| Crystal | Space group | System | Method | Remark | Result |
|---|---|---|---|---|---|
| ZnInAsSe | R3m | interstitial Cl | r2SCAN+rVV10, against HSE06's band edges | - | defect's acceptor level, above the valence-band top 0.53 eV; defect's deepest level, from the nearer band edge 0.49 eV |
| ordered In0.875Al0.125Sb | F-43m | interstitial N | r2SCAN+rVV10, against HSE06's band edges | - | defect's acceptor level, above the valence-band top 0.38 eV; defect's deepest level, from the nearer band edge 0.21 eV |
| ordered Ga0.75Al0.25P | I-42m | interstitial O | r2SCAN, against HSE06's band edges | - | defect's acceptor level, above the valence-band top 2.09 eV; defect's deepest level, from the nearer band edge 0.20 eV |
| Al2GeTe | I-42d | Bi atom occupying a Te lattice site | r2SCAN+rVV10, against HSE06's band edges | - | defect's acceptor level, above the valence-band top 0.22 eV; defect's deepest level, from the nearer band edge 0.22 eV |
| Zn2SiO4 | R-3 | B on Si's site | r2SCAN, against HSE06's band edges | - | defect's acceptor level, above the valence-band top 2.12 eV; defect's deepest level, from the nearer band edge 2.12 eV; peak of the defect's emission 1.69 eV; defect's classical barrier to capture 0.70 eV |
| In7AlAs8 | F-43m | Zn on Al's site | a hydrogen-like model (on r2SCAN+rVV10's band mass) | a hydrogen-like estimate | defect's acceptor level, above the valence-band top 0.04 eV; defect's deepest level, from the nearer band edge 0.04 eV |
| wurtzite SiC | - | Ga atom occupying a Si lattice site | a hydrogen-like model (on r2SCAN's band mass) | a hydrogen-like estimate | defect's acceptor level, above the valence-band top 0.16 eV; defect's deepest level, from the nearer band edge 0.16 eV |
| alpha-Si3N4 | - | Be atom occupying a Si lattice site | r2SCAN, against HSE06's band edges | - | defect's acceptor level, above the valence-band top 0.98 eV; defect's deepest level, from the nearer band edge 1.85 eV; peak of the defect's emission 3.63 eV; defect's classical barrier to capture 5.06 eV |
| Si | - | B at a substitutional site | a hydrogen-like model (on r2SCAN's band mass) | a hydrogen-like estimate | defect's acceptor level, above the valence-band top 0.05 eV; defect's deepest level, from the nearer band edge 0.05 eV |
| MgZnSn2As4 (magnesium zinc tin arsenide) | I-4 | Cr atom occupying a Sn lattice site | r2SCAN+rVV10, against HSE06's band edges | - | defect's acceptor level, above the valence-band top 0.60 eV; defect's deepest level, from the nearer band edge 0.38 eV |
| AgBS2 | I-42d | Zn on B's site | a hydrogen-like model (on r2SCAN's band mass) | a hydrogen-like estimate | defect's acceptor level, above the valence-band top 0.13 eV; defect's deepest level, from the nearer band edge 0.13 eV |
| CdIn4Sb4Se | R3m | interstitial F | a hydrogen-like model (on r2SCAN+rVV10's band mass) | a hydrogen-like estimate | defect's acceptor level, above the valence-band top 0.03 eV; defect's deepest level, from the nearer band edge 0.03 eV |
| CdZnSi2As4 | I-4 | Na atom occupying a Zn lattice site | a hydrogen-like model (on r2SCAN's band mass) | a hydrogen-like estimate | defect's acceptor level, above the valence-band top 0.03 eV; defect's deepest level, from the nearer band edge 0.03 eV |
| Cd2Sn2SbAs3 | C2 | Fe on Sn's site | r2SCAN+rVV10, against HSE06's band edges | - | defect's acceptor level, above the valence-band top 0.01 eV; defect's deepest level, from the nearer band edge 0.01 eV |
| Cd4BeTe5 | I-4 | Ag on Cd's site | r2SCAN+rVV10, against HSE06's band edges | - | defect's acceptor level, above the valence-band top 0.15 eV; defect's deepest level, from the nearer band edge 0.15 eV |
| CuBC4N4 | P-43m | Si atom occupying a N lattice site | r2SCAN, against HSE06's band edges | - | defect's acceptor level, above the valence-band top 2.52 eV; defect's deepest level, from the nearer band edge 2.31 eV; peak of the defect's emission 2.22 eV; defect's classical barrier to capture 13.22 eV |
| ordered InAs0.25P0.75 | Amm2 | Zn atom occupying an In lattice site | a hydrogen-like model (on r2SCAN's band mass) | a hydrogen-like estimate | defect's acceptor level, above the valence-band top 0.02 eV; defect's deepest level, from the nearer band edge 0.02 eV |
| ZnIn2SnO6 (zinc indium tin oxide) | R3 | Mg atom occupying a Sn lattice site | r2SCAN, against HSE06's band edges | - | defect's acceptor level, above the valence-band top 1.50 eV; defect's deepest level, from the nearer band edge 1.47 eV |
| HfZrO4 | P-4m2 | Sr on Hf's site | r2SCAN, against HSE06's band edges | - | defect's acceptor level, above the valence-band top 1.13 eV; defect's deepest level, from the nearer band edge 1.13 eV |
| 2H-WSe2 | - | As atom occupying a Se lattice site | a hydrogen-like model (on r2SCAN+rVV10's band mass) | a hydrogen-like estimate | defect's acceptor level, above the valence-band top 0.09 eV; defect's deepest level, from the nearer band edge 0.09 eV |
| Al2CS | I-42d | Li on Al's site | r2SCAN, against HSE06's band edges | - | defect's acceptor level, above the valence-band top 1.60 eV; defect's deepest level, from the nearer band edge 0.92 eV; peak of the defect's emission 1.01 eV; defect's classical barrier to capture 0.44 eV |
| Sc2GeTe4 | C2/m | Li atom occupying a Ge lattice site | a hydrogen-like model (on r2SCAN+rVV10's band mass) | a hydrogen-like estimate | defect's acceptor level, above the valence-band top 0.00 eV; defect's deepest level, from the nearer band edge 0.00 eV |
| ordered Ba0.25Sr0.75O | Pm-3m | Cs atom occupying a Sr lattice site | r2SCAN, against HSE06's band edges | - | defect's acceptor level, above the valence-band top 0.52 eV; defect's deepest level, from the nearer band edge 0.52 eV |
| BeGeSb2 | I-42d | interstitial N | r2SCAN+rVV10, against HSE06's band edges | - | defect's acceptor level, above the valence-band top 0.23 eV; defect's deepest level, from the nearer band edge 0.23 eV |
| Ti6Ga2O (titanium gallium oxide) | Fm-3m | Sc atom occupying a Ti lattice site | a hydrogen-like model (on r2SCAN's band mass) | a hydrogen-like estimate | defect's acceptor level, above the valence-band top 0.02 eV; defect's deepest level, from the nearer band edge 0.02 eV |
| zinc-blende Ge0.5Si0.5 | F-43m | Tl atom occupying a Si lattice site | r2SCAN, against HSE06's band edges | - | defect's acceptor level, above the valence-band top 0.21 eV; defect's deepest level, from the nearer band edge 0.21 eV |
| B1 MgS | - | Na atom occupying a Mg lattice site | r2SCAN, against HSE06's band edges | - | defect's acceptor level, above the valence-band top 0.37 eV; defect's deepest level, from the nearer band edge 0.37 eV |
| In2AlP3 (indium aluminum phosphide) | I-4m2 | Sr atom occupying an In lattice site | r2SCAN, against HSE06's band edges | - | defect's acceptor level, above the valence-band top 0.49 eV; defect's deepest level, from the nearer band edge 0.49 eV |
| HgZn2Se3 (mercury zinc selenide) | Cc | Ag atom occupying a Hg lattice site | r2SCAN+rVV10, against HSE06's band edges | - | defect's acceptor level, above the valence-band top 0.10 eV; defect's deepest level, from the nearer band edge 0.10 eV |
| Ga2Te3 (gallium telluride) | Cc | Cr atom occupying a Ga lattice site | r2SCAN+rVV10, against HSE06's band edges | - | defect's acceptor level, above the valence-band top 0.42 eV; defect's deepest level, from the nearer band edge 0.42 eV; peak of the defect's emission 0.77 eV; defect's classical barrier to capture 0.92 eV |
| SrSiO3 | Pm-3m | Tl on Si's site | r2SCAN, against HSE06's band edges | - | defect's acceptor level, above the valence-band top 0.72 eV; defect's deepest level, from the nearer band edge 0.72 eV |
| MgZnSi2As4 | I-4 | Ga on Si's site | a hydrogen-like model (on r2SCAN's band mass) | a hydrogen-like estimate | defect's acceptor level, above the valence-band top 0.03 eV; defect's deepest level, from the nearer band edge 0.03 eV |